DFT results

Crystal, Case, Theory, Remark, Result
SiH2Cl adsorbed on Co/Si-terminated CoSi(100) precovered with 0.6 iPr-dad per nm², "1.56 nm² cell, iPr-dad: 1,4-diisopropyl-1,4-diazabutadiene", rev-vdW-DF2, this method missed its lab check on clean surfaces, "formation energy referenced to gas-phase SiH₄, HCl and H₂ -2.43 eV"
Zn substituting for Si near the a-SiO₂/a-InGaZnO₄ interface, "0.8 Å into the amorphous SiO2 from interface 2, at a site bonded to 4 O, Fermi level at the VBM of amorphous InGaZnO4, against hcp Zn and Si", r2SCAN, one site in one model; includes a wider rearrangement of the stack; not converged with the cell's size; not checked against measurements, formation energy for a defect charge of 0 7.23 eV; formation energy for a defect charge of -1 7.89 eV; formation energy for a defect charge of -2 8.84 eV
"SiH₂Cl on Si-precovered (11.8 nm⁻²), Si-terminated TaSi₂(101̄2)", A = 1.53 nm², r2SCAN+rVV10//rev-vdW-DF2, the same calculation in rev-vdW-DF2 missed its lab check on clean surfaces, "formation energy referenced to gas-phase SiH₄, HCl and H₂ -1.85 eV; change in E_ads with respect to the pristine surface (positive = less strongly bound) 0.02 eV"
CHCC adsorbed on Al-terminated D023-ZrAl₃(110), -, r2SCAN+rVV10//rev-vdW-DF2, the same calculation in rev-vdW-DF2 missed its lab check, formation energy referenced to gas-phase CH₄ and H₂ 4.75 eV
H_i near the SiO₂/GaN interfaces (polar faces of GaN), "1.8 Å into the amorphous SiO2 from interface 1, the Ga face, (0001), of GaN against SiO2, bonded to 1 O at charge +1, bonded to 1 Ga at charge -1, Fermi level at the VBM of GaN, against H2 molecules", HSE06, one site in one model; not checked against measurements, formation energy for a defect charge of +1 -2.58 eV; formation energy for a defect charge of -1 2.50 eV
CH₂CCH/Pt(111), -, r2SCAN+rVV10//rev-vdW-DF2, the same calculation in rev-vdW-DF2 missed its lab check, formation energy referenced to gas-phase CH₄ and H₂ 2.88 eV
cyclic adsorbate cyclo[CH₂CH₂CH₂CH₂CH] on an Ir(100) slab, -, r2SCAN+rVV10//rev-vdW-DF2, the same calculation in rev-vdW-DF2 missed its lab check, formation energy referenced to gas-phase CH₄ and H₂ 3.28 eV
single oxygen vacancy near the interface between (100)-oriented orthorhombic HfO₂ and the amorphous Al₂O₃ beneath it, "2.8 Å into the orthorhombic HfO2 from interface 2, at a site bonded to 4 Hf, Fermi level at the VBM of orthorhombic HfO2, against O2 molecules", r2SCAN, one site in one model; not checked against measurements, formation energy for a defect charge of +1 3.48 eV; formation energy for a defect charge of 0 6.44 eV; formation energy for a defect charge of -1 10.92 eV; formation energy for a defect charge of -2 15.71 eV
CF on I/Ru(0001) at an I precoverage of 5.9 atoms/nm², A = 1.02 nm², r2SCAN+rVV10//rev-vdW-DF2, the same calculation in rev-vdW-DF2 missed its lab check on clean surfaces, "formation energy referenced to gas-phase CH₄, HF and H₂ 1.60 eV; change in E_ads with respect to the pristine surface (positive = less strongly bound) 0.48 eV"
single Cl-for-O substitution in an amorphous InGaZnO₄ model obtained by cooling at 270 K ps⁻¹, "substituting for O that had bonds to Ga (1.84 Å), Zn (2.05 and 2.18 Å) and In (2.14 Å), n-type limit (EF at CBM), ½Cl₂ and ½O₂ reservoirs", HSE06, a learned potential made the glass; not checked against measurements; one site in one model; includes a lasting rearrangement of the glass, energy of formation for charge state +1 2.17 eV
interstitial N₂ in amorphous Ga-Zn-O (Ga:Zn = 1:2), "adjacent to a void, where the charge 0 state is an N₂ molecule with one N bound to Zn (2.33 Å) and one bound to no metal, Fermi energy at the conduction band edge, relative to gaseous N₂", HSE06, a learned potential made the glass; not checked against measurements; without dispersion; one site in one model, energy of formation for charge state 0 0.52 eV
oxygen vacancy close to the interface between amorphous SiO₂ and (2̄01) β-Ga₂O₃, "1.7 Å into the β-Ga2O3 from interface 2, at a site bonded to 3 Ga, Fermi level at the VBM of β-Ga2O3, against O2 molecules", HSE06, one site in one model; not checked against measurements, formation energy for a defect charge of 0 3.79 eV